DFT results

## BP in F-43m, Frank partial of interstitial type, Burgers vector 1/3⟨111⟩, line along ⟨110⟩, fault plane (111), lowest core structure found, dipole array with cores 16 Å apart
r²SCAN results
remark: not checked against measurements; the cell has little or no gap, so it may not be converged
shortest B-P bond length at the P core: 1.86 Å
maximum B–P bond length at the P core: 2.24 Å
d_min(P-P) at the P core: 2.16 Å
maximum P–P bond length at the P core: 2.34 Å